DFT results

r2SCAN on r2SCAN+rVV10 geometries predicts that a Br atom (in BrGa; bonded to Ga) of reacted GaBr3 (split into BrGa (on Cu) and 2 × Br (on Cu)) on bare Cu(111) (coverage 1.14 per nm²) (remark: other products may be lower) has a Bader charge of Br (ground state) of -0.47 e.